DFT results

[DD-RSH-CAM with spin-orbit coupling] monoclinic Bi2Ga4S9 [P21/m]: calculated excess of the least direct gap over the band gap by DD-RSH-CAM = 0.02 eV